| formula | space group | functional | result |
|---|---|---|---|
| Cm4Se7S | P1 | HSE06 hybrid DFT | theoretical bandgap 0.56 eV |
| Ti5MnCo4 | P4/mmm | r2SCAN meta-GGA | lightness (L*) 77; CIE a* 1; b* -4; colour coordinate C* (CIELAB) 4 |